DFT results

| Formula | Space group | Method | Result |
|---|---|---|---|
| K2PtF6 | P-3m1 | r2SCAN | Pugh ratio (K/G) 2.04; P-wave velocity V_P 3.37 km/s; transverse sound velocity 1.83 km/s; mean sound speed 2.05 km/s; θ_D 249 K; amorphous limit of the lattice thermal conductivity 0.65 W m⁻¹ K⁻¹ |
| Ta4FeZn | P4/mcc | r2SCAN + spin-orbit coupling | MAE per unit volume -7.89 MJ/m³; MAE -4.8 meV per magnetic atom |
| CaY2Au3 | P4/mmm | r2SCAN | ħω_p (intraband, unscreened) 5.31 eV; lowest of the three principal unscreened plasma energies 4.72 eV; lowest plasmon excitation energy 11.05 eV; plasmonic quality factor −ε_1/ε_2 at 633 nm 1.1; solar absorptivity of the opaque material 35 %; luminous transmittance of a 10 nm thick film 59 % |
| Ba2NdMoO6 | C2/m | r2SCAN+U | b-axis electron effective mass 0.70 m₀; electron effective mass m_e* along the a direction 0.71 m₀ |
| C6H10CoN2O8 | C2/c | r2SCAN+U+rVV10 | density of states effective mass for electrons 3.1 m₀; CB effective density of states at 300 K 1.4e+20 cm^-3; separation between the lowest conduction band and the next one of the same spin 0.01 eV; hole effective mass m_h* 14 m₀; m_dh* 11 m₀; effective density of states in the valence band at 300 K 9.1e+20 cm^-3 |
| Li13P4N10Br3 | Fm-3m | HSE06 | computed bandgap 4.7 eV |
| LiCaHg | Cmcm | r2SCAN | ħω_p (intraband, unscreened) 3.89 eV; lowest of the three principal unscreened plasma energies 2.81 eV; lowest plasmon excitation energy 4.03 eV; extent of the optically clear region above the plasmon energy 0.05 eV; plasmonic quality factor −ε_1/ε_2 at 633 nm 1.3; solar absorptivity of the opaque material 24 % |
| Y3ScRu4 | P4/mmm | r2SCAN | imaginary part of the interband dielectric function at 0.5 eV 33; imaginary part of the interband dielectric function at 0.75 eV 13; imaginary part of the interband dielectric function at 1 eV 6.0; imaginary part of the interband dielectric function at 1.25 eV 8.0; imaginary part of the interband dielectric function at 1.5 eV 8.6; imaginary part of the interband dielectric function at 2 eV 11 |
| CaIn15Sn4 | P4/mmm | r2SCAN | electronic DOS at the Fermi energy 0.44 per eV per atom |
| V4FeIr5 | P4/mmm | r2SCAN | minimum iron–iridium bond distance d_min 2.63 angstrom; minimum vanadium–iridium bond distance d_min 2.64 angstrom |
| NiPdGe2 | P21/m | r2SCAN | plasma frequency 4.93 eV; rms band velocity at the Fermi level 6.17 ×10⁵ m/s; product of electrical resistivity ρ and carrier mean free path λ 13.9 ×10⁻¹⁶ Ω m²; lowest Drude plasma frequency 4.56 eV; maximum plasma frequency 5.34 eV; ρλ product along the best axis 12.6 ×10⁻¹⁶ Ω m² |
| Ba3In4Sn7 | C2/m | r2SCAN | minimum indium–tin bond distance d_min 2.93 angstrom; distance between nearest tin atoms 3.09 angstrom; minimum barium–indium bond distance d_min 3.60 angstrom; minimum barium–tin bond distance d_min 3.62 angstrom |